cobalt silicide CoSi [P2₁3], H bound to the Co vacancy by RPBE on rescaled r2SCAN geometries (remark: not checked against measurements) -> log10 of the vacancy concentration per host atom required to trap 50% of the H at 100 °C -4.3, log10 of the vacancy concentration per host atom required to trap 50% of the H at 400 °C -2.8, log10 of the vacancy concentration per host atom required to trap 50% of the H at 800 °C -2.1